DFT results

| Crystal | Symmetry | Case | Functional | Result |
|---|---|---|---|---|
| Sr2Sb2Te(101) surface | I4/mmm, tetragonal | film thickness 4.2 Å | r²SCAN+SOC | specific surface energy 0.36 J m⁻² |
| BaCuSbTe3 | P21/m, monoclinic | - | SevenNet-0 (machine-learned potential) | heat of formation -0.69 eV/atom |